We ran PBE0-D3(BJ) on the gas-phase reaction Ga(acac)3 + HF → GaF(acac)2 + Hacac (acac: acetylacetonato) (remark: not checked against measurements) and found that its reaction enthalpy at 298 K is 12.0 kJ mol⁻¹ and its reaction entropy ΔS$_r$ (298 K, 1 bar) is 67 J/(mol K). When an O atom (bonded to 2 In and 2 Zn; 3.48 Å from the defect) at interstitial H (charge -1; as a hydroxyl; nearest metals Ga at 2.5 Å, Zn at 2.6 Å, Zn at 2.7 Å, In at 2.7 Å and Zn at 2.8 Å) in amorphous InGaZnO4 (cooled at 270 K/ps) is calculated with LAK on r2SCAN geometries (remark: such values missed their lab check; a learned potential made the glass; it may ionize in a larger cell; metals trap two of the electrons, and in HSE06 such forms are almost never as stable as charge +1; includes a lasting rearrangement of the glass), the nuclear quadrupole coupling constant C_Q of ¹⁷O is 1.99 MHz. We ran DFT-r2SCAN on an O atom (bonded to 3 In; to 4 In without the defect; 2.55 Å from the defect) at interstitial H (charge +1; as a hydroxyl; nearest metals In at 2.5 Å, In at 2.6 Å, In at 2.7 Å, In at 2.9 Å and In at 3.1 Å) in amorphous In-Ga-Zn oxide (In:Ga:Zn = 10:1:1) (remark: not checked against measurements; a learned potential made the glass; includes a lasting rearrangement of the glass; without the cell's charged background, about 0.2 eV higher per unit of positive charge; with the core hole its sign may differ) and found that its initial-state O 1s core-level shift (CLS) from the mean O binding energy in the defect-free film is -0.14 eV and its initial-state O 1s core-level binding energy shift relative to the same atom in the defect-free structure is -0.45 eV. When the reaction Ni* + 2 Cl* + PMe3(g) → NiCl2(PMe3)(g) at the added Ni atom (originally bonded to 4 Cl) on NiCl$_2$(10$\bar{1}$4) + 1 NiCl$_2$ unit (1.44 nm² cell) is calculated with r2SCAN+rVV10 (remark: not checked against measurements; a structure isn't fully relaxed; another spin state is close in energy), the overall reaction energy per atom removed is -0.25 eV. We ran HISS on N replacing O, with added H, close to the interface of the a-SiO$_2$/a-InGaZnO$_4$ heterostructure, model no. 2 (1.8 Å into the amorphous SiO2 from interface 1) (remark: one site in one model; shallow levels aren't counted; the passivant doesn't stay bonded at the defect) and found that its lowest-formation-energy charge state with the Fermi level at the valence band edge of amorphous InGaZnO$_4$ is 3 e and its q at E$_F$ = E$_{CBM}$ of amorphous InGaZnO$_4$ is 0.00 e. When a SrRuO$_3$/t-PbTiO$_3$ (P4mm)/SrRuO$_3$ (001) junction with RuO$_2$-terminated electrodes at zero bias (short circuit) (17 cation planes thick, ending in PbO, cubic perovskite SrRuO3 strained to fit the film, abrupt single-domain model, with Sr in place of all the outermost cations at its top interface, at the top electrode) is calculated with RPBE on r2SCAN+rVV10 geometries (remark: the same calculation in r2SCAN+rVV10 missed its lab check; carriers spilled into the film in r2SCAN+rVV10, so barriers and fields reflect a pinned band edge, not the interface; sensitive to spin; a band edge is near the Fermi level in r2SCAN+rVV10, so carriers may spill into the film; includes any change in the interface's bonding), the electron barrier change ΔΦ$_n$ upon polarization switching (away from the electrode minus toward it) is 1.69 eV. When the reaction MoO* → Mo* + O* on Mo/N-terminated β-Mo2N(001) is calculated with harmonic transition-state theory on rev-vdW-DF2 (remark: this method missed its lab check on barriers; the saddle has no imaginary mode on a rigid slab), the log₁₀ of the forward rate constant k$_f$ (s⁻¹) at 200 °C is 0.7, the log₁₀ of the forward rate constant k$_f$ (s⁻¹) at 300 °C is 2.9, the log₁₀ of the forward rate constant k$_f$ (s⁻¹) at 400 °C is 4.4 and the lg(k$_{rev}$/s⁻¹) at 300 °C, site-normalised, unit coverages is 9.2. When interstitial arsenic (As$_{\mathrm{i}}$) in t-Te is calculated with DFT-HSE06, the nearest-neighbour As–Te distance, charge state +3 is 2.61 Å, the nearest-neighbour As–Te distance, charge state +1 is 2.55 Å, the nearest-neighbour As–Te distance, charge state 0 is 2.53 Å and the nearest-neighbour As–Te distance, charge state -1 is 2.55 Å.